Simulation summary

With r²SCAN+U, we obtain for β1-K2UF6 an elastic constant (C11) of 79.4 GPa, an elastic constant (C12) of 38.9 GPa, an elastic constant (C13) of 26.1 GPa, an elastic constant (C33) of 137 GPa and an elastic constant (C44) of 18.9 GPa.